formula & symmetry & case & method & remark & result & observed \\
\hline
ZnLiCsS2 & #119 & - & r²SCAN & - & a-axis lattice constant 4.044 angstrom; c 14.15 angstrom; volumetric mass density 3.865 g/cc; mean NN distance 2.647 angstrom & - \\
Ga2SSe2 & #44 & - & PET-OMat-S (machine-learned potential) & - & softest optical mode frequency at q = 0 (negative if unstable) 82.04 1/cm & - \\
Ga2CdSe3Te & #1 & - & GGA-PBEsol & doubtful & mean high-frequency relative permittivity 8.517; zero-frequency electronic refractive index (directional average) 2.918 & - \\
PdGe2 & #58 & - & DFT-LDA & - & volume 17.0 Å³ per atom & - \\
YBa2S3 & #164 & - & HSE & - & calculated band-gap energy 0.00 eV & - \\
cubic TiS2 & #227 & - & r²SCAN & - & a-axis lattice constant 9.813 angstrom; volumetric mass density 3.149 g/cc; mean NN distance 2.427 angstrom; avg. distance from Ti to its 6 NNs 2.427 angstrom & TiS2 (P-3m1): density 3.28 g/cm³ \\
Hg2Zn3S5 & R3m & - & GGA-PBEsol & - & ΔEf -0.54 eV/atom & - \\
GaGeP & #156 & shear strain of +4.5% between the [0001] and [11-20] directions & HSE & - & calculated band-gap energy 1.23 eV & - \\
Ag2SiO3 & P21/c & - & GGA-PBEsol & - & hole conductivity effective mass (directional harmonic mean) 1.687 m_0; G_VRH 20.19 GPa; Hill Young's modulus EH 55.19 GPa; polycrystalline Poisson's ratio ν (Hill average) 0.367; longitudinal wave velocity of the polycrystalline aggregate 4.012 km/s & - \\
Al3CuRu2 & #123 & - & HSE12 & - & volume 13.1 Å³ per atom & - \\
ZnCu2Sr2O2Se2 & #139 & - & MACE-MPA-0 (machine-learned potential) & without LO-TO splitting & ω_max(Γ) 480 1/cm & - \\
CdRbP & #187 & - & r²SCAN & - & CBM effective mass 0.07 m_0 & - \\